Computed values

monoclinic Ga₂O₃, Na_Ga center, octahedral Ga site, neutral, 1e20 defects/cm³, averaged over directions
functional: r2SCAN + T-matrix and Boltzmann transport
remark: this method missed its lab check; probably a little high, from the phonon mesh; rough, as an atom is too loosely held to be harmonic
relative lowering of the 300 K lattice thermal conductivity: 43 %
1/κ_defective − 1/κ_pristine at 300 K: 41 m K/kW

α-Al₂O₃, Niᵢ center, neutral, 1e20 defects/cm³, averaged over directions
functional: r2SCAN + T-matrix and Boltzmann transport
remark: this method missed its lab check
relative lowering of the 300 K lattice thermal conductivity: 36 %
1/κ_defective − 1/κ_pristine at 300 K: 14 m K/kW

4H-SiC, Nb_Si center, 4H polytype, quasi-cubic (k) Si site, charge -1, 2 unpaired electrons, no free-carrier scattering, 1e20 defects/cm³, averaged over directions
functional: PBEsol (partly with r2SCAN force constants) + T-matrix and Boltzmann transport
remark: the same calculation in r2SCAN missed its lab check on dopants that give free carriers; the defect's scattering is probably a little low; leaves out scattering by the defect's spin or reorientation; rough, as its electronic state depends on the k-points; sensitive to a small gap between the defect's levels
relative lowering of the 300 K lattice thermal conductivity: 64 %
1/κ_defective − 1/κ_pristine at 300 K: 4.3 m K/kW